First-principles data

Crystal & Symmetry & Method & Total magnetic moment per atom [μB/atom] \\
\hline
tetragonal FeRu$_4$Ga$_3$ & P4/mmm, tetragonal & r2SCAN & 0.00 \\
monoclinic SrCe$_5$P$_6$ & C2/m, monoclinic & r2SCAN+rVV10 & 0.33 \\
monoclinic Fe$_2$Cr$_3$O$_{12}$ & P2$_1$/c, monoclinic & r2SCAN+U & 0.00 \\
CrP2S7 & C2 & r2SCAN+rVV10 & 0.20 \\